DFT results

| crystal | symmetry | case | functional | remark | magnetization M [μ_B/atom] |
|---|---|---|---|---|---|
| B2 zirconium cobalt | - | - | DFT-PBEsol | not the ground state | 0.2 |
| hexagonal Fe6GeGa | P-6m2, No. 187 | - | DFT-HSE06 | - | 2.2 |
| Mn3FeC4 | Pmm2 | - | DFT-PBEsol | - | 0.4 |
| Cs2RhF4Cl2 | I4/mmm | (100) surface, 3.5 Å film | DFT-PBEsol | - | 0.1 |